* YCo2Ni (R-3m): r²SCAN (remark: metallic, and in good metals electrons carry most of the heat) bulk/shear modulus ratio 2.61, longitudinal wave velocity 5.07 km s⁻¹, shear-wave speed cs 2.55 km s⁻¹, average elastic wave velocity vm 2.86 km s⁻¹, θ_Debye 350 K, amorphous limit of the lattice thermal conductivity 0.96 W/(m·K)
* scandium zirconium manganese silicide (ScZrMnSi2) (C2/m): r²SCAN minimum Mn–Si interatomic distance 2.36 Å, first-neighbor distance r(Si–Si) 2.39 Å, minimum Sc–Si interatomic distance 2.74 Å, minimum Zr–Si interatomic distance 2.79 Å
* VAg2Au8 intermetallic (P-1): r²SCAN first-neighbor distance r(Au–Au) 2.79 Å, minimum V–Au interatomic distance 2.82 Å, minimum Ag–Au interatomic distance 2.86 Å
* manganese chromium oxide (Mn5CrO8) (C2/m): r2SCAN+U shifted to the HSE06 gap long-wavelength refractive index 2.16, ε_inf 4.68, index of refraction n for 589 nm light 2.27, static electronic birefringence 0.262, Δn at 589 nm 0.324, direct absorption onset at α = 1 μm⁻¹ 2.74 eV